{"compound": "CuPtF6", "space_group": "P-1", "method": "r²SCAN", "C45 [GPa]": -10.2, "C46 [GPa]": -5.7, "C56 [GPa]": 7.8}
{"compound": "CdInBr3", "space_group": "Pnma", "method": "r2SCAN+rVV10", "electron band mass [m0]": 0.77}
{"compound": "MgHfB4", "space_group": "P6/mmm", "method": "r²SCAN", "λ_dip (reflectance) [nm]": 400, "R at the reflectance dip [%]": 33}
{"compound": "SrAgPuS3", "space_group": "Cmcm", "method": "r²SCAN", "effective DOS N_v (T = 300 K) [per cm³]": 1.7e+19, "energy separation to the next valence band of the same spin [eV]": 0.02, "splitting between the highest spin-up and highest spin-down valence states [eV]": 1.12}
{"compound": "Ta4Fe3Ru", "space_group": "P4/mmm", "method": "r²SCAN", "elastic shear modulus [GPa]": 80.3, "Young modulus [GPa]": 215, "Poisson's coefficient ν": 0.34, "theoretical density [g/cm³]": 13.9, "modulus of hydrostatic compression [GPa]": 226, "universal elastic anisotropy (A_U)": 0.00}
{"compound": "GaRuO4", "space_group": "P21/c", "method": "r²SCAN", "average Bader volume of Ga [Å^3]": 7.0, "average Bader volume of Ru [Å^3]": 9.7, "average Bader volume of O [Å^3]": 11.3}
{"compound": "Rb2U(PO4)2", "space_group": "P-3", "method": "r2SCAN+U shifted to the HSE06 gap", "refractive index in the long-wavelength limit": 1.58, "ε_∞": 2.50, "optical constant n at 589 nm": 1.60, "birefringence Δn at long wavelengths": 0.004, "optical anisotropy Δn (589 nm)": 0.004, "V-number": 54}
{"compound": "Ce4UO10", "space_group": "I4/m", "method": "r2SCAN+U", "Ce 5d PDOS at E_F (states/eV/Ce atom)": 0.018, "Ce 4f PDOS at E_F (states/eV/Ce atom)": 1.80, "U 6d PDOS at E_F (states/eV/U atom)": 0.009, "U 5f PDOS at E_F (states/eV/U atom)": 0.17, "O 2p PDOS at E_F (states/eV/O atom)": 0.014}
{"compound": "Sr6N3H2Cl", "space_group": "P-3m1", "method": "r2SCAN+SOC", "E_g (r2SCAN+SOC) [eV]": 2.18}
{"compound": "Y5CuAg4", "space_group": "P4/mmm", "method": "r²SCAN", "absorption cross section per particle volume (C_abs/V) for a small sphere immersed in water, 400 to 700 nm [μm²/μm³]": 33, "absorption cross section per particle volume (C_abs/V) for a small sphere immersed in water, 700 to 1350 nm [μm²/μm³]": 7.2}
{"compound": "Nb(O2)F5", "space_group": "Imm2", "method": "r2SCAN+rVV10", "electron mass parallel to the c-axis [m0]": 2.2, "m_e*[010] [m0]": 9.8, "effective electron mass in the a direction [m0]": 12}
{"compound": "CrSnF4", "space_group": "C2/c", "method": "r2SCAN+U", "energy separation to the next valence band of the same spin [eV]": 0.00}
{"compound": "NH4AsO2", "space_group": "P21/c", "method": "r2SCAN+rVV10", "computed VBM–CBM gap [eV]": 4.05}
{"compound": "Tl4SrCl6", "space_group": "R-3c", "method": "r2SCAN+rVV10", "nearest-neighbour Sr–Cl distance [Å]": 2.85, "nearest-neighbour Tl–Cl distance [Å]": 3.18}
{"compound": "CuMnGaSe3", "space_group": "Cm", "method": "r²SCAN", "bulk elastic modulus [GPa]": 62}
{"compound": "Ca2YScS4", "space_group": "P2/m", "method": "r²SCAN", "C46 [GPa]": 20.8}
{"compound": "Ga2TeSeS", "space_group": "Cc", "method": "r2SCAN+rVV10", "C46 [GPa]": -1.0}
{"compound": "Na6P4O10·4H2O", "space_group": "P-1", "method": "r²SCAN", "average Bader charge of Na [e]": 0.90, "average Bader charge of H [e]": 0.62, "average Bader charge of P [e]": 2.61, "average Bader charge of O [e]": -1.49}
{"compound": "Li4CrPaO6", "space_group": "C2", "method": "r2SCAN+U", "energy separation to the next valence band of the same spin [eV]": 0.04}
{"compound": "Na3Ca2USe6", "space_group": "C2/m", "method": "r2SCAN+rVV10", "m_e*[010] [m0]": 3.8, "m_e* at 5° from the (100) plane normal [m0]": 8.6, "electron mass 5° off the c-axis [m0]": 14}
{"compound": "Cs2Au2SeS", "space_group": "Amm2", "method": "r2SCAN+rVV10", "average Bader volume of Cs [Å^3]": 36.4, "average Bader volume of Au [Å^3]": 32.1, "average Bader volume of Se [Å^3]": 33.8, "average Bader volume of S [Å^3]": 30.6}
{"compound": "Na2WO2F4", "space_group": "Pbcn", "method": "r²SCAN", "average Bader charge of Na [e]": 0.91, "average Bader charge of W [e]": 3.21, "average Bader charge of O [e]": -1.02, "average Bader charge of F [e]": -0.75}
{"compound": "YFeRu", "space_group": "Imma", "method": "r²SCAN", "plasma energy [eV]": 3.74, "root mean square (RMS) electron velocity on the Fermi surface [×10⁵ m/s]": 3.58, "product of electrical resistivity ρ and carrier mean free path λ [×10⁻¹⁶ Ω m²]": 13.6, "ω_p,min [eV]": 3.30, "largest principal plasma frequency [eV]": 4.47, "ρ × λ (best axis) [×10⁻¹⁶ Ω m²]": 10.5}
{"compound": "Ni2VO3(PO4)", "space_group": "Cm", "method": "r2SCAN+U", "energy separation to the next valence band of the same spin [eV]": 0.16}
{"compound": "KRhSeS", "space_group": "R3m", "method": "r²SCAN", "basal-plane hole effective mass [m0]": 1.3, "hole effective mass along the c axis [m0]": 2.2}
{"compound": "Y2Pd3ZnAl4", "space_group": "P-4m2", "method": "r²SCAN", "E_f [eV per atom]": -0.79}
{"compound": "Sc4PdZn2Al", "space_group": "R-3m", "method": "r²SCAN", "plasma energy [eV]": 3.62, "root mean square (RMS) electron velocity on the Fermi surface [×10⁵ m/s]": 4.18, "product of electrical resistivity ρ and carrier mean free path λ [×10⁻¹⁶ Ω m²]": 16.8, "ω_p,min [eV]": 3.59, "largest principal plasma frequency [eV]": 3.64, "ρ × λ (best axis) [×10⁻¹⁶ Ω m²]": 16.7}
{"compound": "Rb4Ag2SbP", "space_group": "Amm2", "method": "r2SCAN+rVV10", "effective electron mass in the a direction [m0]": 0.24, "m_e*[010] [m0]": 0.62, "electron mass parallel to the c-axis [m0]": 0.86}
{"compound": "Ag3Bi8S13", "space_group": "C2/m", "method": "r2SCAN+rVV10", "E_f [eV per atom]": -0.36}
{"compound": "Li3US4", "space_group": "P2/c", "method": "r²SCAN", "electron band mass [m0]": 36.00}
{"compound": "RbY(SO4)2", "space_group": "P2/c", "method": "r²SCAN", "average Bader volume of Rb [Å^3]": 26.4, "average Bader volume of Y [Å^3]": 12.0, "average Bader volume of S [Å^3]": 3.5, "average Bader volume of O [Å^3]": 16.0}
{"compound": "ScPtB4", "space_group": "Pbam", "method": "r²SCAN", "mean atomic volume [A^3/atom]": 9.9}